Calculated properties

r²SCAN+rVV10 run on bare Al(100) following nitrogen adsorption, 6.3 × 10¹⁴ cm⁻² N added, simulation cell with a 1.27 nm² cross-section parallel to the surface (remark: a rebuilt layer, which a real surface needn't reach; from a provisional projection) finished: mean ICOHP per N-Al bond, added N with 3 Al neighbors = -6.56 eV, mean ICOBI per N–Al bond, added N with 3 Al neighbors = 0.80